The (110) surface of Ge [Ia-3] (9.7 Å film, hydrogen-capped) was studied in PBEsol+D3(BJ) (remark: doubtful: it includes the strain energy of another functional's geometry), where its excess energy per unit surface area vs. the bulk and free H₂ molecules equals 0.671 J/m2.
Within PET-MAD-S 1.6 (machine-learned potential), the (11-20) facet of ordered Si₀.₅Ge₀.₅ [P3m1, No. 156] (4.0 Å film, hydrogen-capped) is found to have an excess energy per unit surface area vs. the bulk and free H₂ molecules of 0.313 J/m2.
Within DFT-PBE, the (11-20) facet of ordered Si₀.₅Ge₀.₂₅Sn₀.₂₅ [P3m1, No. 156] (4.1 Å film, hydrogen-capped) is found to have an excess energy per unit surface area vs. the bulk and free H₂ molecules of 0.169 J/m2.
Within PET-OMat-S (machine-learned potential), the (11-20) facet of ordered Sn₀.₅Ge₀.₂₅Si₀.₂₅ [R3m, No. 160] (6.4 Å film, hydrogen-capped) is found to have an excess energy per unit surface area vs. the bulk and free H₂ molecules of 0.104 J/m2.
Within DFT (LDA), the (100) facet of ordered Sn₀.₂₅Si₀.₇₅ [Pmma, No. 51] (6.0 Å film, hydrogen-capped) is found to have an excess energy per unit surface area vs. the bulk and free H₂ molecules of -0.014 J/m2.
Within DFT-PBEsol, the (110) facet of zinc blende Sn₀.₅Ge₀.₅ (11.0 Å film, hydrogen-capped) (remark: doubtful: it includes the strain energy of another functional's geometry) is found to have an excess energy per unit surface area vs. the bulk and free H₂ molecules of 0.425 J/m2.
The (110) facet of Si-III (14.1 Å film, hydrogen-capped) was studied in r²SCAN+rVV10 (remark: doubtful: it includes the strain energy of another functional's geometry), where its excess energy per unit surface area vs. the bulk and free H₂ molecules equals 0.181 J/m2.
Within BLYP, the (010) surface of SnSi2 [Imm2] (12.3 Å film, hydrogen-capped) is found to have an excess energy per unit surface area vs. the bulk and free H₂ molecules of 0.115 J/m2.
The (11-20) facet of ordered Sn₀.₂₅Si₀.₂₅Ge₀.₅ [P3m1, No. 156] (4.1 Å film, hydrogen-capped) was studied in DFT-PBE (remark: doubtful: it includes the strain energy of another functional's geometry), where its excess energy per unit surface area vs. the bulk and free H₂ molecules equals 0.292 J/m2.
The (0001) facet of lonsdaleite-type Sn (7.6 Å film, hydrogen-capped) was studied in DFT-PBEsol, where its excess energy per unit surface area vs. the bulk and free H₂ molecules equals 0.379 J/m2.
The (11-20) surface of Si3Ge2Sn [P3m1] (6.0 Å film, hydrogen-capped) was studied in DFT (LDA) (remark: doubtful: it includes the strain energy of another functional's geometry), where its excess energy per unit surface area vs. the bulk and free H₂ molecules equals 0.047 J/m2.
Within MS2, the (11-20) surface of Ge3Si [R3m] (6.0 Å film, hydrogen-capped) (remark: doubtful: it includes the strain energy of another functional's geometry) is found to have an excess energy per unit surface area vs. the bulk and free H₂ molecules of 0.208 J/m2.